{"formula": "InGaZnO4", "sg": "P2/m, no. 10", "case": "As interstitial (As(i)), ordered cation arrangement, most stable configuration along its hopping path", "xc": "r²SCAN", "remark": "a rival form or path lies close; not checked against measurements", "lowest principal value of the elastic dipole (positive if it expands the crystal) (charge +3, Fermi level at the valence band top) [eV]": 16.0, "middle principal value of the elastic dipole (positive if it expands the crystal) (charge +3, Fermi level at the valence band top) [eV]": 25.1, "highest principal value of the elastic dipole (positive if it expands the crystal) (charge +3, Fermi level at the valence band top) [eV]": 49.6}
{"formula": "β-Ga2O3", "sg": "C2/m, no. 12", "case": "Hg atom occupying a Ga lattice site (HgGa), most stable geometry for each charge state", "xc": "DD-r2SCAN", "remark": "the supercell may bias an open shell's anisotropy; not checked against measurements", "lowest principal value of the elastic dipole (positive if it expands the crystal) (charge 0) [eV]": 10.8, "middle principal value of the elastic dipole (positive if it expands the crystal) (charge 0) [eV]": 12.2, "highest principal value of the elastic dipole (positive if it expands the crystal) (charge 0) [eV]": 18.8}
{"formula": "alpha-Al2O3", "sg": "R-3c, no. 167", "case": "Ge atom occupying an Al lattice site (GeAl), most stable geometry for each charge state", "xc": "HSE06", "remark": "not checked against measurements", "lowest principal value of the elastic dipole (positive if it expands the crystal) (charge +1, Fermi level at the valence band top) [eV]": -0.1, "middle principal value of the elastic dipole (positive if it expands the crystal) (charge +1, Fermi level at the valence band top) [eV]": -0.1, "highest principal value of the elastic dipole (positive if it expands the crystal) (charge +1, Fermi level at the valence band top) [eV]": 7.7}
{"formula": "rock-salt MgO", "case": "Ag interstitial (Ag(i)), most stable configuration on the diffusion path", "xc": "HSE06", "remark": "a rival form or path lies close; not checked against measurements", "lowest principal value of the elastic dipole (positive if it expands the crystal) (charge +1, Fermi level at the valence band top) [eV]": 25.8, "middle principal value of the elastic dipole (positive if it expands the crystal) (charge +1, Fermi level at the valence band top) [eV]": 37.1, "highest principal value of the elastic dipole (positive if it expands the crystal) (charge +1, Fermi level at the valence band top) [eV]": 37.1}
{"formula": "hexagonal La2O3", "sg": "P-3m1, no. 164", "case": "Ti atom occupying a La lattice site adjacent to a missing La atom (TiLa–VLa), most stable configuration on the diffusion path", "xc": "r²SCAN", "remark": "not checked against measurements", "lowest principal value of the elastic dipole (positive if it expands the crystal) (charge -2, Fermi level at the valence band top) [eV]": -5.3, "middle principal value of the elastic dipole (positive if it expands the crystal) (charge -2, Fermi level at the valence band top) [eV]": -2.0, "highest principal value of the elastic dipole (positive if it expands the crystal) (charge -2, Fermi level at the valence band top) [eV]": 0.7}
{"formula": "monoclinic HfO2", "sg": "P21/c, no. 14", "case": "In interstitial (In(i)), most stable configuration on the diffusion path", "xc": "PBEsol", "remark": "a rival form or path lies close; not checked against measurements", "lowest principal value of the elastic dipole (positive if it expands the crystal) (charge +1, Fermi level at the valence band top) [eV]": 10.6, "middle principal value of the elastic dipole (positive if it expands the crystal) (charge +1, Fermi level at the valence band top) [eV]": 20.8, "highest principal value of the elastic dipole (positive if it expands the crystal) (charge +1, Fermi level at the valence band top) [eV]": 26.8}
{"formula": "wurtzite AlN", "sg": "P63mc, no. 186", "case": "Co atom occupying an Al lattice site (CoAl), most stable geometry for each charge state", "xc": "DD-r2SCAN", "remark": "not checked against measurements", "lowest principal value of the elastic dipole (positive if it expands the crystal) (charge -1, Fermi level at the valence band top) [eV]": -0.2, "middle principal value of the elastic dipole (positive if it expands the crystal) (charge -1, Fermi level at the valence band top) [eV]": 9.8, "highest principal value of the elastic dipole (positive if it expands the crystal) (charge -1, Fermi level at the valence band top) [eV]": 9.8}
{"formula": "4H-SiC", "case": "Pt interstitial (Pt(i)), most stable geometry for each charge state", "xc": "HSE06", "remark": "not checked against measurements", "lowest principal value of the elastic dipole (positive if it expands the crystal) (charge +1, Fermi level at the valence band top) [eV]": 21.3, "middle principal value of the elastic dipole (positive if it expands the crystal) (charge +1, Fermi level at the valence band top) [eV]": 31.2, "highest principal value of the elastic dipole (positive if it expands the crystal) (charge +1, Fermi level at the valence band top) [eV]": 39.1}